Calculated properties

compound  space group  case  theory  maximum figure of merit zT under electron doping at room temperature based on the computed lattice thermal conductivity
AgMg$_{2}$InTe$_{4}$  I$\bar{4}$2m  -  derived from AMSET without the carriers' screening of phonons (r2SCAN's bands fitted to HSE06's, with spin-orbit coupling), and from the phonons' Boltzmann equation (r2SCAN+rVV10)  0.0376
ZnBeTe$_{2}$  P$\bar{4}$m2  -  derived from AMSET without the carriers' screening of phonons (r2SCAN's bands fitted to HSE06's, with spin-orbit coupling), and from the phonons' Boltzmann equation (r2SCAN+rVV10)  0.0053
chalcopyrite MgSnAs2  I-42d  -  derived from AMSET without the carriers' screening of phonons (r2SCAN's bands fitted to HSE06's, with spin-orbit coupling), and from the phonons' Boltzmann equation (r2SCAN+rVV10)  0.0138
ZnAl2GeN4  Pmn21  temperature: 300, bands: hse06, carriers: electrons, doping: 19  derived from AMSET without the carriers' screening of phonons (r2SCAN's bands fitted to HSE06's, with spin-orbit coupling), and from the phonons' Boltzmann equation (r2SCAN)  0.0021
Rb2MgTe2  Ibam  -  derived from AMSET without the carriers' screening of phonons (r2SCAN's bands fitted to HSE06's, with spin-orbit coupling), and from the phonons' Boltzmann equation (r2SCAN+rVV10)  0.0451
rhombohedral C60 polymer (C)  R-3m  -  derived from AMSET without the carriers' screening of phonons (r2SCAN's bands fitted to HSE06's, with spin-orbit coupling), and from the phonons' Boltzmann equation (r2SCAN+rVV10)  0.0027
In$_{4}$Se$_{3}$S  P6$_{3}$mc  -  derived from AMSET without the carriers' screening of phonons (r2SCAN's bands fitted to HSE06's, with spin-orbit coupling), and from the phonons' Boltzmann equation (r2SCAN+rVV10)  0.014